Calculated properties

Formula & Space group & System & Method & Remark & Result \\
\hline
boron monophosphide & F-43m & Be replacing B at the coherent twin interface with (111) twin plane, rotational twin, -1 charge state, energy zero at its bulk site on the lower-energy side of the polar interface & HSE06 on r2SCAN geometries (VASP) & not checked against measurements; uncertain by about 0.005 eV from the potential step across the fault & E_site (hexagonal stacking, 1.0 Å from the fault midplane toward the anion face) -0.027 eV; site energy at 1.6 Å from the fault center toward the cation face (cubic stacking) -0.049 eV \\
CdSe & P63mc & interstitial Li at the I2 stacking fault on (0001), charge +1, relative to its lowest site in the bulk on the polar fault's lower-energy side & r2SCAN (VASP) & not checked against measurements; uncertain by about 0.01 eV from the potential step across the fault & site energy E_site for a position adjacent to 4 Se and 1 Cd, offset 12.3 Å from the middle of the fault toward the anion-polar face 0.198 eV; site energy at 12.8 Å from the fault center toward the cation face, next to 3 Se 0.052 eV \\
elemental ruthenium & P63/mmc & foreign Mn atom on the (0001) crystal face, one Mn atom for each 8.1 Å of step, square-microfaceted close-packed A step, on a non-reconstructed (01-19) vicinal face whose terraces average 10.5 Å across and are bounded alternately by A and B steps, measured from Mn embedded mid-terrace in place of an outermost-layer Ru atom & DFT (PBEsol) & not checked against measurements & E_site (solute replacing Ru at the step edge) -0.24 eV; site energy E_site of an impurity substituting for an outermost-layer Ru atom at the bottom of the step 0.10 eV; site energy of the solute adsorbed at the step, with a bulk reservoir for the extra ruthenium atom -0.18 eV; relative energy of the adatom-on-terrace configuration (additional Ru atom taken at the bulk energy per atom) 0.86 eV \\